- H_i in a-InGaZnO4 (quench rate 270 K/ps), 168-atom model no. 3: r2SCAN + transition-state theory (remark: a learned potential made the glass; not checked against measurements) ratio of the proton's diffusivity to the deuteron's (at 100 °C) 1.2, ratio of the proton's diffusivity to the deuteron's (at 200 °C) 1.2, ratio of the proton's diffusivity to the deuteron's (at 300 °C) 1.2, ratio of the proton's diffusivity to the deuteron's (at 400 °C) 1.2
- reaction Si3H8* → SiH3SiH2* + SiH3* on Ni-terminated δ-Ni2Si(100) (axes b < a < c) precovered with 5.7 CO per nm², surface cell area 1.05 nm²: RPBE//rev-vdW-DF2 (remark: the barrier may be too high, as the path starts above the reactants' lowest state) energy of the transition state relative to the gas-phase reactant 1.17 eV
- carbon (C) (No. 227), Li interstitial at the 90° Shockley partial dislocation, Burgers vector 1/6⟨112⟩, line along ⟨110⟩, glide plane (111), core structure: glide set, with the double-period reconstruction, one defect per 10.1 Å of line: r2SCAN meta-GGA (remark: not checked against measurements) transition level above the bulk valence band (+1/0, at the core) 2.43 eV, transition level above the bulk valence band (0/-1, at the core) 3.49 eV
- W at the Ir(111)/α-Al2O3(0001) coincidence interface with Al-terminated α-Al2O3, lowest-energy site, one solute atom per 0.77 nm², 3:1 surface unit cell match, twist angle 30°, Al2O3 strain -1.1% and -1.1%: r2SCAN meta-GGA (remark: an idealized interface, with no sites tried inside the Al2O3) shortest W-Ir distance from the solute 2.65 Å, Bader charge of the W solute 1.42 e, Voronoi volume of the W solute 13.8 Å³
- an extra Pd atom in amorphous InGaZnO4, charge +2, mean over cells: r2SCAN meta-GGA (remark: a learned potential made the glass) Bader charge of Pd (at the start of migration) 0.85 e, net spin moment (at the start of migration) 0.0 μB, distance from Pd to its nearest atom (at the start of migration) 2.00 Å, strain energy of the glass (at the start of migration) 2.45 eV
- calcium fluoride (CaF2) (No. 225), La_i defect, in the lowest-energy configuration along its migration path: DFT (PBEsol) (remark: not checked against measurements) lowest principal value of the elastic dipole (positive if it expands the crystal) (charge +3, Fermi level at the valence band top) 21.4 eV, middle principal value of the elastic dipole (positive if it expands the crystal) (charge +3, Fermi level at the valence band top) 21.4 eV, highest principal value of the elastic dipole (positive if it expands the crystal) (charge +3, Fermi level at the valence band top) 23.1 eV
- thermal ALD of Mo onto the Mo(110) surface, MoCp2Cl2 pulse then N2O pulse, doses: 10 Pa for 2 s then 100 Pa for 10 s, with 5 s purges: a mean-field microkinetic model on r2SCAN+rVV10//rev-vdW-DF2 (worse than guessing on published processes) (remark: this model missed its lab check; the precursor already loosens a ligand as it lands; the model has no sink for the precursor's carbon, so any that stays limits growth; saturation is unsure, as dense layers rebuild the surface; no growth of Mo, with solid C favoured; that may be false, as this functional puts deposition too far uphill) net Mo growth per cycle (100 °C) 0.00 atoms/nm², net Mo growth per cycle (200 °C) 0.00 atoms/nm²
- Ag(111)/Pca2_1-HfO2(111)/Ag(111) junction in short circuit, tFE = 6 cation layers, Ag (fcc) strained to the FE, abrupt interfaces, single domain, P referenced to Fm-3m fluorite: r2SCAN+rVV10 (remark: not checked against measurements) lower principal strain of the electrode to fit the film (positive if tensile) -7.0 %, higher principal strain of the electrode to fit the film (positive if tensile) -4.6 %
- C out-diffusion at the stepped Ru(10-15) surface, carbon at 1.0 atoms per nm², moving from its lowest energy minimum at depths of 2.15 to 4.3 Å to its lowest at depths up to 2.15 Å: rev-vdW-DF2 + harmonic transition-state theory (remark: this method missed its lab check) log10 of the rate constant in s⁻¹ (200 °C) -3.9, log10 of the rate constant in s⁻¹ (300 °C) -1.0, log10 of the rate constant in s⁻¹ (400 °C) 1.1
- α-cristobalite SiO2(101) with a single-silanol density of 4.9 nm⁻², band of the rock of NH2 bonded to Hf (mixed with the Hf-N stretch of NH2 bonded to Hf; 2 modes per cell) at the reacting site after the step O-HfBr3* + NH3 → O-HfBr2(NH2)* + HBr (earlier: HfBr4 binds at O-H and loses Br as HBr), cell area 1.6 nm²: DFT (PBEsol) (remark: such values missed their lab check in r2SCAN+rVV10; another conformer than in r2SCAN+rVV10; the product may have lower forms; less sure, as it couples to atoms that were held) harmonic wavenumber (intensity-weighted mean) 588 cm-1
- bare wurtzite ZnO(10-10), ordered monolayer of the phosphonic acid C11H25O4P (R-PO(OH)2 → RPO3H* + H*, R = 11-hydroxyundecyl, H* on a surface anion), 2.39 molecules per nm², 2 per cell: rev-vdW-DF2 (remark: protons moved, so the layer isn't quite the equation's product) number of gauche bonds in the tails 0 per cell, mean number of bonds to the surface 2 per molecule, mean bond length from the molecule's O to the surface's Zn 1.94 Å
- Ti2N (P42/mnm), Ar migration by the interstitial mechanism: r2SCAN meta-GGA (remark: not checked against measurements; in at least one functional the barrier is too small to resolve) migration barrier for diffusion along [001] (without zero-point energy) 0.03 eV, migration barrier for diffusion along [001] (with zero-point energy) 0.02 eV
- isolated Sb atom dissolved in sp²-bonded a-BN, charge state q = +3, lowest-energy site per supercell, averaged over supercells: r2SCAN meta-GGA (remark: this method missed its lab check; the glass is a bond-switching model) distance from Sb to its nearest atom 2.03 Å
- shorted metal-ferroelectric-metal structure of Pca2_1 Hf0.5Zr0.5O2(001) with Ti-terminated TiN(111) as top and bottom electrodes, 8 cation planes thick, ordered alloy, rock-salt TiN strained to fit the film, abrupt single-domain model, polarization counted from cubic fluorite, with 1/2 H added for each outermost cation at its top interface: PBEsol on r2SCAN+rVV10 geometries (remark: not checked against measurements) difference between the polarities in the two interfaces' mean electron barrier (polarized up minus down) 0.46 eV, energy difference between the polarities (polarized up minus down) 0.08 J/m²
- amorphous Ga-Zn-O with Ga:Zn = 1:1, Zn atom (neighbours O at 1.89, 2.02, 2.06 and 2.15 Å; nearest metal Ga at 2.80 Å; 2.44 Å from the defect) at interstitial H (charge +1; as a hydroxyl; nearest metals Zn at 2.4 Å, Zn at 2.5 Å, Zn at 2.5 Å, Ga at 3.0 Å and Zn at 3.0 Å): HSE06 on r2SCAN geometries (remark: such values missed their lab check; a learned potential made the glass) quadrupole coupling C_Q of ⁶⁷Zn -26.3 MHz, field-gradient asymmetry η 0.54
- substitutional Cl on the O site in amorphous In-Zn-O (In:Zn = 2:1): DD-PBE0 (remark: a learned potential made the glass; not checked against measurements; some sites trap no further electrons; some of its traps are shallow in r2SCAN, and may ionise in a larger cell) standard deviation over sites of the transition level (+1/-1) 0.38 eV